DFT results

r2SCAN with HSE06 band edges run on RbPt2S3 in R-3m, S vacancy, in the growth that favours it most finished: midgap formation energy = 1.71 eV